Compound  Symmetry  Method  Remark  Total energy with respect to the P-6-ordered phase [meV per atom]
WNbAlN3  P-62m  vdW-DF-cx  doubtful: it includes the strain energy of another functional's geometry  -8.956
CuMgCaS3  P-62m, No. 189  PBEsol  doubtful: it includes the strain energy of another functional's geometry  6.327
Zr6BSnSi  P-62c  LDA  doubtful: it includes the strain energy of another functional's geometry  20.78
VNbCrN3  P-62c, No. 190  PBEsol  doubtful: it includes the strain energy of another functional's geometry  0.392